DFT results

B$_{5}$P$_{2}$AsSb$_{2}$ (P1, No. 1), P1 order with 67% unlike pairs by MACE-MPA-0 (machine-learned potential) → volume 14.7 Å³ per atom
Rh$_{2}$Cu$_{3}$Pt$_{3}$ (C222, No. 21) by PET-OMAD-S (machine-learned potential) → volume 13.4 Å³ per atom